Calculated properties

Compound  System  Theory  Remark  Result
germanium (space group Fd-3m) substitutionally doped with tellurium to 2.0×10²⁰ atoms/cm³ (0.463 atomic percent)  regularly spaced neutral dopants, constrained to the pristine r2SCAN cell, no SO coupling, CBM assigned to the L point  TASK on r2SCAN geometries  not checked against measurements; its carriers are neither clearly free nor bound  doping-induced valence band edge shift (aligned at the host cores) -0.032 eV; VBM spectral weight 99 %; tellurium character of the valence band edge 0.6 %; valence band edge spin splitting (minority minus majority) 0.003 eV; doping-induced conduction band edge shift (aligned at the host cores) -0.060 eV; remaining spectral weight at the bottom of the conduction band 92 %
c-Ge (Fd-3m) containing 1.4×10²¹ Pb atoms per cm³ on lattice sites (3.12 at.%)  regularly spaced neutral dopants, constrained to the pristine r2SCAN cell, no SO coupling, CBM assigned to the L point  LAK on r2SCAN geometries  not checked against measurements  doping-induced valence band edge shift (aligned at the host cores) 0.091 eV; VBM spectral weight 95 %; lead character of the valence band edge 5.4 %; doping-induced conduction band edge shift (aligned at the host cores) -0.003 eV; remaining spectral weight at the bottom of the conduction band 95 %; Pb character of the CBM 3.1 %
β-Ga2O3:Al (C2/m, [Al] = 6.3×10²⁰ cm⁻³, on 1.67% of Ga sites)  ordered array of neutral impurities, 6 nearest-neighbor O, pure host's r2SCAN lattice, local symmetry C_s, spin-orbit coupling neglected  LAK on r2SCAN geometries  not checked against measurements; another form is close in energy, and other methods may prefer it  doping-induced valence band edge shift (aligned at the host cores) 0.007 eV; VBM spectral weight 100 %; aluminum character of the valence band edge 0.0 %; doping-induced conduction band edge shift (aligned at the host cores) 0.015 eV; remaining spectral weight at the bottom of the conduction band 100 %; Al character of the CBM 0.4 %
β-Ga2O3 (C2/m) with Mo on 1.67% of the Ga sites (6.3×10²⁰ cm⁻³)  periodic array of neutral dopants, site beside 6 O, at the undoped r2SCAN lattice, no spin-orbit coupling  LAK on r2SCAN geometries  not checked against measurements  doping-induced valence band edge shift (aligned at the host cores) -0.013 eV; VBM spectral weight 99 %; molybdenum character of the valence band edge 0.0 %; valence band edge spin splitting (minority minus majority) 0.008 eV; doping-induced conduction band edge shift (aligned at the host cores) 0.055 eV; remaining spectral weight at the bottom of the conduction band 98 %